Simulation summary

CrGeS3 (R-3) | DFT-PBE | net spin moment 0.0 μ_B/atom
tetragonal RuFe2V (No. 99) | DFT-r2SCAN | enthalpy of formation -0.2 eV atom⁻¹
rhombohedral AuCs3Se2 (No. 167) | DFT-PBEsol | net spin moment 0.0 μ_B/atom
tetragonal OsEu2H6 (No. 139) | r²SCAN+U, with Eu²⁺ and U = 5 eV | energy position of the first unoccupied 4f state from r²SCAN+U 9.7 eV | r2SCAN+U energy of the highest occupied 4f state -0.5 eV
NiFeO(AsO4) (P-1) | r²SCAN+U | average volume per atom 11 Å^3/atom
orthorhombic BeOsV (No. 62) | DFT-r2SCAN | average volume per atom 12 Å^3/atom
trigonal Sb2Te2Se (No. 164) | r²SCAN+D4 | exfoliation energy normalised by in-plane area 15.1 meV Å⁻²
Ag3CuS2 (I41/amd) | DFT-r2SCAN | crystallographic density D_x 6.81 g/cc | formation energy ΔE_cp relative to the most competing phases 29 meV/atom | E_coh 3.20 eV atom⁻¹; vs experiment: density 6.82 g/cm³ (jalpaite)
cubic RuMg2H6 (No. 225) | DFT-r2SCAN | net spin moment 0.0 μ_B/atom
tetragonal Bi2InPd2 (No. 123) | DFT-r2SCAN | net spin moment 0.0 μ_B/atom
trigonal IrPbNaF6 (No. 149) | DFT-r2SCAN | crystallographic density D_x 6.35 g/cc | E_coh 4.04 eV atom⁻¹
orthorhombic SnPbSeS (No. 26) | r²SCAN+rVV10 | average volume per atom 26 Å^3/atom